Simulation summary

Calculations on the splitting of adsorbed N(CH$_{3}$)$_{2}$ into adsorbed CH$_{3}$NCH$_{2}$ and one hydrogen adatom on Al-terminated Al$_{3}$Ta(110) with aluminum predeposited at an areal density of 17.2 atoms/nm² (slab area 1.4 × 10⁻¹⁴ cm² per cell) with r²SCAN+rVV10//rev-vdW-DF2 (remark: not checked against measurements; the surface itself rearranges) yield a ΔE$_{r}$ (each adsorbed species calculated separately) of 0.90 eV.